clean (-111) face of m-HfO2, reaction AlMe2Cl → AlMeCl* + Me* (dissociative adsorption), calculated in a cell of 1.31 square nanometers
functional: r2SCAN+rVV10
remark: other bonds change too
d_Al–O (newly formed bond, final state): 1.78 Å
d_C–Hf (newly formed bond, final state): 2.25 Å

fully dehydroxylated α-quartz SiO2(0001) surface terminated by siloxane bridges, reaction WF6 → WF5* + F* (dissociative adsorption), calculated in a cell of 1.44 square nanometers
functional: rev-vdW-DF2//r2SCAN+rVV10
remark: r2SCAN+rVV10 missed its lab check on barriers; another bond may react more easily; may be largely strain
barrier ΔE‡ to the back reaction: 0.06 eV

alpha-Al2O3, F_O–Mg_Al center, q = +1, S = 1/2, approximately C1 symmetry
functional: r2SCAN on HSE06 geometries
remark: HSE06, which gave the structure, may spread the hole too far
net unpaired spin on all aluminum atoms combined: -0.02 electrons
net unpaired spin on all fluorine atoms combined: 0.00 electrons
net unpaired spin on all magnesium atoms combined: 0.00 electrons
net unpaired spin on all oxygen atoms combined: 1.01 electrons